| Formula | Symmetry | Theory | Result |
|---|---|---|---|
| Tl2YUS4 | P2/m | r²SCAN+rVV10 | band centre from the valence band top (filled shells, U 5f) -0.72 eV; electrons per atom (filled shells, S 3p) 4.6; band centre from the valence band top (filled shells, S 3p) -4.08 eV |
| Ag2SnTe2 | Pm | r²SCAN+rVV10 | band centre from the valence band top (filled shells, Te 5s) -11.51 eV; electrons per atom (filled shells, Te 5p) 4.6; band centre from the valence band top (filled shells, Te 5p) -2.92 eV |
| stannite Cu2CoSiS4 | - | DFT (r2SCAN) | band centre from the valence band top (filled shells, S 3p) -4.52 eV |
| Rb3KU2Te6 | C2/m | r²SCAN+rVV10 | band centre from the valence band top (filled shells, U 5f) -0.69 eV; electrons per atom (filled shells, Te 5s) 1.7; band centre from the valence band top (filled shells, Te 5s) -10.12 eV; electrons per atom (filled shells, Te 5p) 4.7; band centre from the valence band top (filled shells, Te 5p) -1.70 eV |